Crystal & Symmetry & Functional & Result \\
\hline
CuCo5 & Cmmm & DFT (LDA) & D(E) averaged from about 0.2 eV below to about 0.2 eV above EF 1.118 states/eV per atom; spin polarisation of the electronic states near the Fermi level -70.35 %; maximum site-projected spin moment 1.618 μB \\
CrIr2Rh & P4/mmm & revTPSS & D(E) averaged from about 0.2 eV below to about 0.2 eV above EF 0.769 states/eV per atom; average Fermi velocity 5.311 10⁵ m/s; spin polarisation of the electronic states near the Fermi level 41.29 %; maximum site-projected spin moment 1.955 μB \\